{"compound": "bare TiN(100) compared with a-Si3N4 terminated by 4.3 NH2 and 4.3 NH groups per nm²", "system": "initial uptake of tricarbonyl(2,3-dimethylbutadiene)ruthenium after the inhibitor acetylacetone (enol) (100 Pa; a layer with a one-molecule gap in each cell wherever it stays), under 10 Pa of precursor", "method": "transition-state theory on r2SCAN+rVV10 (no better than guessing on published processes)", "remark": "this method missed its lab check on sticking probabilities; first steps on ideal surfaces, not a film's selectivity; one patch of a glass that a learned potential made; the limits are for a further step that takes 1 s or no time; the slab has a lower form; this approach missed its lab check on selectivity; uptake on TiN(100) may be too low", "lower bound of log10 of the TiN(100)-to-Si3N4 uptake-rate ratio at 150 °C": 0.1, "lower bound of log10 of the TiN(100)-to-Si3N4 uptake-rate ratio at 250 °C": -3.0, "lower bound of log10 of the TiN(100)-to-Si3N4 uptake-rate ratio at 350 °C": -5.0, "upper limit of the base-10 logarithm of the uptake rate on TiN(100) relative to Si3N4 at 150 °C": 2.6, "upper limit of the base-10 logarithm of the uptake rate on TiN(100) relative to Si3N4 at 250 °C": 1.6, "upper limit of the base-10 logarithm of the uptake rate on TiN(100) relative to Si3N4 at 350 °C": 1.0}